Compound & Case & Functional & Remark & Result \\
\hline
the 180° domain wall on (100) in polar orthorhombic (Pca21) ZrO2 & with the tetragonal pattern kept and the polar layers shifted by half a cell, strained across the polar axis by -1.5% along a and 0% along b & r2SCAN+rVV10 & not checked against measurements & computed E_gap (of a single domain, on the supercell's k-mesh) 4.42 eV; computed E_gap (with the walls, on the supercell's k-mesh) 4.40 eV; valence band maximum referenced to the monodomain VBM 0.01 eV; change in conduction band minimum from the single-domain value -0.01 eV \\
rock salt AlN with Be on 12.5% of the cation sites and Si on 12.5% of the cation sites & stress-free, one quasi-random Al36Be6Si6N48 cell & DFT (LDA) & the same calculation in HSE06 missed its lab check & computed E_gap (counting any defect levels) 3.82 eV \\